- silicon-rich hydrogenated amorphous silicon nitride (SiN:H) with 13% H (modelled as Si52N56H16), reaction Si-H + NH3 → Si-NH2 + H2 of one molecule with one Si-H bond, mean over 3 typical bonds: rev-vdW-DF2 on r2SCAN+rVV10 geometries (remark: barely checked against measurements; the glass is a bond-switching model; probably about 0.2 eV too low, to judge by coupled cluster on molecules; at some sites a higher saddle may lie on the way) transition-state energy (relative to the free gas and the empty glass) 1.44 eV
- noncrystalline SiO$_{2}$ with a mixed termination of Me3SiO (2.1 per nm²) and OH (2.1 per nm²), etch step (*O)3Si(OH) + HF(g) + NH3(g) → (*O)2SiF(OH) + *OH + NH3(g) (HF breaking the Si-O back bond, with NH3 as the proton's relay), Si site, reactant r(Si-O) = 1.60, 1.61, 1.62, 1.65 Å, rupture of the 1.61 Å bond, A$_{cell}$ = 1.45 nm²: HSE06-D3(BJ)//r2SCAN+rVV10 (remark: r2SCAN+rVV10 missed its lab check on barriers; a lower path may exist; one patch of a glass that a learned potential made; one site of one small amorphous model) transition-state energy (relative to the separated reactants) 0.27 eV, reverse barrier (from an intermediate) 0.14 eV
- F-terminated Si(111) with one F per top-layer Si atom, etch step (*Si)SiF3 + Cl(g) → *Si• + SiClF3(g) (Cl• breaking the last Si-Si back bond; once the site has reacted with 2 F2), lateral cell area of 1.15 nm²: HSE06-D3(BJ)//r2SCAN+rVV10 with a ωB97M-V cluster correction (remark: r2SCAN+rVV10 missed its lab check on barriers; an adsorbed atom starts beneath the surface; its electronic state is in doubt; semilocal DFT tends to lower or remove radicals' barriers; without the halogen atom's spin-orbit coupling) transition-state energy (relative to the separated reactants) 0.30 eV
- non-crystalline WO$_{3}$, reaction W-O + HF → W-F + H-O of one molecule with one W-O bond, site-averaged over 3 representative bonds: rev-vdW-DF2 on r2SCAN+rVV10 geometries (remark: barely checked against measurements; a learned potential made the glass; its cells are open ones, with large voids; probably about 0.2 eV too low, to judge by coupled cluster on molecules; the search is unsure in glasses with a metal; at some sites the attacked bond doesn't fully break) transition-state energy (relative to the free gas and the empty glass) 0.60 eV
- non-crystalline Zr$_{2}$Al$_{2}$O$_{7}$, reaction Zr-O + H2 → Zr-H + H-O of one molecule with one Zr-O bond, one Zr–O bond (2.12 Å, chosen for a low saddle-point energy), Zr under attack 6-fold coordinated by O, leaving O shared by 2 Al and 1 Zr at 108° and 130° to the bond: r2SCAN+rVV10 (remark: barely checked against measurements; a learned potential made the glass; probably about 0.2 eV too low, to judge by coupled cluster on molecules; the search is unsure in glasses with a metal; the attacked bond doesn't fully break) transition-state energy (relative to the free gas and the empty glass) 1.15 eV, activation barrier (from the molecule's lowest state beside the bond) 0.78 eV
- bare Ti(0001), reaction Ti(NMe2)4 → Ti(NMe2)3* + NMe2* (dissociative adsorption), 1.19 nm² cell: r2SCAN+rVV10 (remark: this method missed its lab check on barriers; a higher saddle may lie on the way; r2SCAN+rVV10's magnetism here may be an artefact; the saddle covers only a later part of the step) transition-state energy (relative to the separated reactants) -2.51 eV
- non-crystalline GeS$_{2}$, reaction S-S + H2O → S-OH + H-S of one molecule with one S-S bond, lowest value found among bonds of this type: r2SCAN+rVV10 (remark: barely checked against measurements; a learned potential made the glass; probably about 0.2 eV too low, to judge by coupled cluster on molecules) transition-state energy (relative to the free gas and the empty glass) 1.65 eV
- non-crystalline GeSe, reaction Ge-Se + HF → Ge-F + H-Se of one molecule with one Ge-Se bond, cleavage of one 2.37 Å bond selected for a low-lying TS, attacked Ge coordinated to 2 Se and 2 Ge, departing Se to 2 Ge, bond angle 113° at that Se: rev-vdW-DF2 on r2SCAN+rVV10 geometries (remark: barely checked against measurements; a learned potential made the glass; other bonds change too; probably about 0.2 eV too low, to judge by coupled cluster on molecules; the highest of 2 saddles; the attacked bond doesn't fully break) transition-state energy (relative to the free gas and the empty glass) 0.04 eV, activation barrier (from the molecule's lowest state beside the bond) 0.37 eV
- amorphous Si3N4 with 4.3 NH2 and 4.3 NH per nm², etch step (*N)2(*NH)SiF + HCl(g) → (*N)(*NH)SiClF + *NH (HCl breaking the Si-N back bond (to *N)), at the Si that starts bonded to F at 1.61, N at 1.70, N at 1.78 and N at 1.82 Å, whose 1.78 Å bond breaks, 1.16 nm² cell: RPBE//r2SCAN+rVV10 (remark: r2SCAN+rVV10 missed its lab check on barriers; a higher saddle may lie on the way; its edge-sharing tetrahedra may be unusually reactive; one patch of a glass that a learned potential made; one site of one small amorphous model; the saddle covers only part of the step; the surface is metastable, as it has a lower form) transition-state energy (relative to the separated reactants) 0.80 eV, reverse barrier 1.06 eV
- non-crystalline LaAlO$_{3}$, reaction La-O + H2 → La-H + H-O of one molecule with one La-O bond, for cleavage of one typical La–O bond of length 2.5 Å, La center bound to 8 O, departing O bound to 1 Al and 3 La, angles at O of 92°, 98° and 104° to the bond: rev-vdW-DF2 on r2SCAN+rVV10 geometries (remark: barely checked against measurements; a learned potential made the glass; other bonds change too; probably about 0.2 eV too low, to judge by coupled cluster on molecules; the search is unsure in glasses with a metal; leaves out any barrier to the bond's final parting; includes a lasting rearrangement of the glass) transition-state energy (relative to the free gas and the empty glass) 1.79 eV
- non-crystalline GeSe$_{2}$, reaction Ge-Se + NH3 → Ge-NH2 + H-Se of one molecule with one Ge-Se bond, lowest value found among bonds of this type: r2SCAN on r2SCAN+rVV10 geometries (remark: barely checked against measurements; a learned potential made the glass; probably about 0.2 eV too low, to judge by coupled cluster on molecules; a higher saddle may lie on the way) transition-state energy (relative to the free gas and the empty glass) 0.47 eV
- amorphous As2Se3, reaction As-Se + HF → As-F + H-Se of one molecule with one As-Se bond, at one 2.43 Å bond picked for a low product, with the attacked As bonded to 3 Se, and the leaving Se to 2 As at an angle of 88° to the bond: r2SCAN on r2SCAN+rVV10 geometries (remark: barely checked against measurements; a learned potential made the glass; other bonds change too; probably about 0.2 eV too low, to judge by coupled cluster on molecules; the highest of 3 saddles) transition-state energy (relative to the free gas and the empty glass) 1.18 eV, activation barrier (from the molecule's lowest state beside the bond) 1.48 eV
- amorphous Ta2O5, reaction Ta-O + H2S → Ta-SH + H-O of one molecule with one Ta-O bond, at one 1.84 Å bond picked for a low transition state, with the attacked Ta bonded to 6 O, and the leaving O to 2 Ta at an angle of 141° to the bond: rev-vdW-DF2 on r2SCAN+rVV10 geometries (remark: barely checked against measurements; a learned potential made the glass; other bonds change too; probably about 0.2 eV too low, to judge by coupled cluster on molecules; the search is unsure in glasses with a metal; the attacked bond doesn't fully break; a higher saddle may lie on the way) transition-state energy (relative to the free gas and the empty glass) 0.87 eV
- P-doped amorphous SiO2 (PSG) with eight Si atoms for every P atom (simulation cell Si$_{32}$P$_{4}$O$_{74}$), reaction P=O + H2 → P(H)-OH of one molecule with one P=O bond, attack on P with 4 O ligands, at one double bond of length 1.46 Å selected for a low TS, its O attached to 1 P: PBE0-D3(BJ) on r2SCAN+rVV10 geometries (remark: barely checked against measurements; the glass is a bond-switching model; other bonds change too; probably about 0.2 eV too low, to judge by coupled cluster on molecules; the highest of 2 saddles) transition-state energy (relative to the free gas and the empty glass) 1.54 eV, activation barrier (from the molecule's lowest state beside the bond) 1.59 eV
- non-crystalline Hf$_{2}$Si$_{2}$O$_{5}$N$_{2}$, reaction Hf-O + NH3 → Hf-NH2 + H-O of one molecule with one Hf-O bond, for one 2.02 Å Hf–O bond chosen for its low-energy transition state, attacked Hf coordinated by 6 O, leaving O by 2 Hf, Hf–O–Hf angle 104°: r2SCAN on r2SCAN+rVV10 geometries (remark: barely checked against measurements; a learned potential made the glass; other bonds change too; probably about 0.2 eV too low, to judge by coupled cluster on molecules; the search is unsure in glasses with a metal; includes a lasting rearrangement of the glass) transition-state energy (relative to the free gas and the empty glass) 0.13 eV
- Si0.5Ge0.5(100)-(2×1), with one Cl on each dimer atom, etch step Cl(g) → Cl (on its neighbour Si), with none of the surface's bonds parted (the first reaction of Cl• near the Ge-Si back bond of (*Si)2(*SiCl)GeCl), near the site: one Si atom starts bonded to Si at 2.35, Ge at 2.38, Ge at 2.40, Ge at 2.40 Å, 1.22 nm² cell: rev-vdW-DF2//r2SCAN+rVV10 (remark: r2SCAN+rVV10 missed its lab check on barriers; another bond may react more easily; its electronic state is in doubt; one random arrangement of the alloy; semilocal DFT tends to lower or remove radicals' barriers; the etchant has already bound at the start; the saddle may be that of another motion; without the halogen atom's spin-orbit coupling) transition-state energy (relative to the separated reactants) -1.75 eV